Simulation summary

* ordered Mg₀.₂Zn₀.₈Te [P3m1]: the study of doping limits (r2SCAN+rVV10, against HSE06's band edges) n-type doping limit (E_CBM − E_F) 0.41 eV
* BaAlBO₄ [P2₁/c]: the study of doping limits (r2SCAN, against HSE06's band edges) n-type doping limit (E_CBM − E_F) 0.46 eV